## In2Ga2N3As (Cm)
HSE06 results
remark: doubtful: it includes the strain energy of another functional's geometry
formation energy: 0.0 eV per atom

## Sr3PbZr4Se12 (Pm)
r2SCAN results
formation energy: -1.7 eV per atom

## MgGa5O8 (F-43m)
PBEsol results
formation energy: -2.0 eV per atom

## TaPt4Zn3 (P4/mmm)
HSE06 results
formation energy: -0.7 eV per atom